Simulation summary

With r2SCAN meta-GGA, we obtain for CuInSiS₄ (I4̄, #82) (-0.5% biaxial strain in the (001) plane) a total (electronic + ionic) dielectric constant of 9.0.
Calculations on Ba₂Ca₂O₂SeTe (P3m1, #156) with r2SCAN meta-GGA yield a total (electronic + ionic) dielectric constant of 10.5.
With DFT (PBEsol), we obtain for Na2MgSnBr6 (R3) a total (electronic + ionic) dielectric constant of 12.6.
With DFT (PBEsol), we obtain for RbNaSn₂Cl₆ (R3, #146) (on the lattice of KNaSn2Cl6) a total (electronic + ionic) dielectric constant of 23.2.
Calculations on Ti2PtNiGe2 (R3m) (-2% uniaxial strain along [0001]) with DFT (PBEsol) (remark: doubtful) yield a total (electronic + ionic) dielectric constant of 26.4.
Calculations on Ba₃Ga₂O₆ (I4/mmm, #139) with DFT (PBEsol) yield a total (electronic + ionic) dielectric constant of 19.4.
With DFT (PBEsol), we obtain for Ca₂NI (P6₃/mmc, #194) (at 1.5 GPa) a total (electronic + ionic) dielectric constant of 14.1.
Calculations on Cs₂Na₂Mg₄SbAs₃ (I4mm, #107) with r2SCAN meta-GGA yield a total (electronic + ionic) dielectric constant of 12.1.
Calculations on NaLuBi₂O₆ (R3, #146) with r2SCAN meta-GGA (remark: doubtful) yield a total (electronic + ionic) dielectric constant of 21.7.
Calculations on ZnScGaSeS₂Te (P1, #1) with r2SCAN meta-GGA yield a total (electronic + ionic) dielectric constant of 10.0.
Calculations on InGaAl₃P₅ (Imm2, #44) with r2SCAN+D3(BJ)-ATM yield a total (electronic + ionic) dielectric constant of 10.4.
With r2SCAN meta-GGA, we obtain for BaTiF6 (R-3m) a total (electronic + ionic) dielectric constant of 10.5.